DFT results

## trigonal Na3I2Cl (No. 164)
r²SCAN+rVV10 results
calculated density: 3.44 g/cm³
energy relative to competing phases: 30 meV atom⁻¹
cohesive energy: 2.94 eV atom⁻¹

## cubic Tl2MnCl6 (No. 225)
PBE results
calculated density: 4.54 g/cm³
energy relative to competing phases: -57 meV atom⁻¹
cohesive energy: 2.86 eV atom⁻¹